Computed values

r2SCAN predicts that Mg at the Σ19 (331)[1-10] symmetric tilt grain boundary in fcc Cu (substituting for Cu 3.3 Å from the boundary plane, one solute atom per 1.11 nm²) (remark: this method missed its lab check) has a segregation energy from a substitutional site in bulk Cu (negative if bound) of -0.07 eV.

r2SCAN gives Mg at the coincidence boundary between Cu (111) and 3C-SiC (-1-1-1) terminated by C (one solute atom per 0.72 nm², matched at 13:9 surface cells, rotated by 13.9°, SiC strained by -1.4% and -1.4%) (remark: not checked against measurements; an idealized interface, with no sites tried inside the SiC) a segregation energy from a substitutional site in bulk Cu (negative if bound) (most stable site) of -1.05 eV.

RPBE+D4 gives atomic indium at the coherent boundary between (111)-oriented Cu and two-layer h-BN (one solute atom per 0.66 nm², matched at 1:1 surface cells, rotated by 0°, BN strained by 0.7% and 0.7%) (remark: not checked against measurements; an idealized interface, with no sites tried inside the BN) a segregation energy from a substitutional site in bulk Cu (negative if bound) (most stable site) of -0.97 eV.

r2SCAN predicts that Cr at the coincidence interface of Cu(111) with Ta-terminated WC-type TaN(0001) (one solute atom per 0.66 nm², matched at 4:3 surface cells, rotated by 30°, TaN strained by -0.6% and -0.6%) (remark: not checked against measurements; an idealized interface, with no sites tried inside the TaN) has a segregation energy from a substitutional site in bulk Cu (negative if bound) (most stable site) of -0.13 eV.

r2SCAN gives interfacial Cl in the Cu(111)/Al₂O₃(0001) coincidence interface (alpha polymorph of Al₂O₃, O-terminated) (one solute atom per 0.72 nm², matched at 13:4 surface cells, rotated by 13.9°, Al2O3 strained by -4.2% and -4.2%) (remark: not checked against measurements; an idealized interface, with no sites tried inside the Al2O3; the host has moments that may be an artifact) a segregation energy from a substitutional site in bulk Cu (negative if bound) (most stable site) of -0.73 eV.

RPBE+D4 gives Sn at the coincidence interface of Cu(111) with two sheets of 2H-MoS2 (one solute atom per 1.04 nm², matched at 19:12 surface cells, rotated by 6.6°, MoS2 strained by -0.2% and -0.2%) (remark: not checked against measurements; an idealized interface, with no sites tried inside the MoS2) a segregation energy from a substitutional site in bulk Cu (negative if bound) (most stable site) of 0.01 eV.

r2SCAN gives As at the coincidence interface between Cu(111) and bcc Ta(110) (substituting on the most open Cu site, one solute atom per 0.78 nm², matched at 14:10 surface cells, rotated by 10.2°, Ta strained by 3.1% and -2.7%) (remark: not checked against measurements; an idealized interface, with no sites tried inside the Ta) a segregation energy from a substitutional site in bulk Cu (negative if bound) of -0.63 eV.

RPBE gives Nb segregant at the N-terminated Cu(111)/TiN(111) coincidence interface (one solute atom per 0.66 nm², matched at 4:3 surface cells, rotated by 30°, TiN strained by -2.4% and -2.4%) (remark: not checked against measurements; an idealized interface, with no sites tried inside the TiN; may depend strongly on the coverage; the two sides sheared, so it depends on the coverage) a segregation energy from a substitutional site in bulk Cu (negative if bound) (most stable site) of -2.53 eV.

RPBE predicts that Zr at the coincidence-site interface formed by Cu(111) and wurtzite-type AlN(0001) with Al termination (one solute atom per 0.72 nm², matched at 13:9 surface cells, rotated by 13.9°, AlN strained by -2.2% and -2.2%) (remark: not checked against measurements; an idealized interface, with no sites tried inside the AlN) has a segregation energy from a substitutional site in bulk Cu (negative if bound) (most stable site) of -0.42 eV.

RPBE predicts that Pt at the coincidence interface of Cu(111) with O-terminated α-quartz SiO2(0001) (one solute atom per 0.66 nm², matched at 4:1 surface cells, rotated by 0°, SiO2 strained by 2.8% and 2.8%) (remark: not checked against measurements; an idealized interface, with no sites tried inside the SiO2) has a segregation energy from a substitutional site in bulk Cu (negative if bound) (most stable site) of 0.05 eV.